Calculated properties

orthorhombic N4TaW3 (No. 38) by HSE03+SOC -> calculated bandgap 0.00 eV
monoclinic O4SbSc (No. 13) by HSE06 -> calculated bandgap 4.76 eV
rhombohedral InS2Sc (No. 166) by LDA -> calculated bandgap 0.16 eV
KTaO3 (Pm-3m), -2% uniaxial strain along [111] by DD-r²SCANH -> calculated bandgap 4.14 eV [experiment: KTaO3 (Pm-3m): band gap = 3.6 eV (n-type)]
rhombohedral cadmium carbodiimide (No. 166), under +3% shear between [0001] and [11-20] by r²SCAN -> calculated bandgap 2.74 eV
monoclinic AuPS2 (No. 6), biaxial ε∥ = +1%, (100) plane by HSE06+D3 -> calculated bandgap 1.49 eV
rhombohedral Pb3Se3SnTe (No. 160) by HSE06 -> calculated bandgap 1.39 eV
orthorhombic LaNi2Si (No. 59) by HSE06 -> calculated bandgap 0.00 eV
rhombohedral BiLiS2 (No. 166) by GGA-PBEsol -> calculated bandgap 1.30 eV
monoclinic O2P (No. 5) by vdW-DF-cx (remark: doubtful: it relaxed to a cell whose proportions differ from the given one's by over 8%) -> calculated bandgap 2.66 eV
tetragonal ordered Hf0.5Zr0.5Au (No. 99) by GGA-PBEsol -> calculated bandgap 0.00 eV
Sc4As3S (Cmmm), -1% biaxial strain in the (001) plane by r²SCAN+SOC -> calculated bandgap 0.00 eV
orthorhombic RhRu (No. 51) by HSEsol -> calculated bandgap 0.00 eV
ScInSSe (R3m) by r²SCAN -> calculated bandgap 0.57 eV
NbMnCoGa (F-43m) by HSE06 (remark: doubtful) -> calculated bandgap 1.16 eV
tetragonal CoFe2NiP4Pd4 (No. 121), under +4.5% shear between [100] and [001] by HSE06 -> calculated bandgap 0.00 eV